Formula	Space group	experiment	Theory	Result
monoclinic Zn2Si2AsP3	C2	-	Boltzmann equation in r²SCAN	wave-like tunneling fraction of the lattice thermal conductivity at 300 K from the Boltzmann transport equation with r2SCAN 0.35 %; κL anisotropy (max/min) at 300 K from the r²SCAN phonon BTE 1.22; minimum over directions of the lattice thermal conductivity κl at 300 K from r2SCAN Boltzmann transport 20.55 W m-1 K-1; mean phonon Γ/ω at 300 K (r2SCAN BTE) 0.71 %; r2SCAN BTE lattice thermal conductivity at 300 K, averaged over x, y and z 23.11 W m-1 K-1
triclinic Li2Cs2GeO4	P-1	-	Boltzmann equation in r²SCAN	wave-like tunneling fraction of the lattice thermal conductivity at 300 K from the Boltzmann transport equation with r2SCAN 23.49 %; κL anisotropy (max/min) at 300 K from the r²SCAN phonon BTE 1.78; minimum over directions of the lattice thermal conductivity κl at 300 K from r2SCAN Boltzmann transport 0.73 W m-1 K-1; mean phonon Γ/ω at 300 K (r2SCAN BTE) 4.45 %; average lattice thermal conductivity at 300 K (r2SCAN) 1.07 W m-1 K-1
half-Heusler SnNiHf	F-43m	thermal conductivity = 7 W/(m K) (MgAgAs type, 298 K, approximate value)	Boltzmann equation in r²SCAN	wave-like tunneling fraction of the lattice thermal conductivity at 300 K from the Boltzmann transport equation with r2SCAN 0.41 %; κL anisotropy (max/min) at 300 K from the r²SCAN phonon BTE 1.00; minimum over directions of the lattice thermal conductivity κl at 300 K from r2SCAN Boltzmann transport 19.07 W m-1 K-1; mean phonon Γ/ω at 300 K (r2SCAN BTE) 0.53 %; average lattice thermal conductivity at 300 K (r2SCAN) 19.07 W m-1 K-1
monoclinic GeTe2O6	P21/c	-	Boltzmann equation in r²SCAN	wave-like tunneling fraction of the lattice thermal conductivity at 300 K from the Boltzmann transport equation with r2SCAN 2.77 %; κL anisotropy (max/min) at 300 K from the r²SCAN phonon BTE 2.48; lattice thermal conductivity along the least conductive direction at 300 K (r2SCAN) 4.57 W m-1 K-1; mean phonon Γ/ω at 300 K (r2SCAN BTE) 1.30 %; r2SCAN BTE lattice thermal conductivity at 300 K, averaged over x, y and z 7.38 W m-1 K-1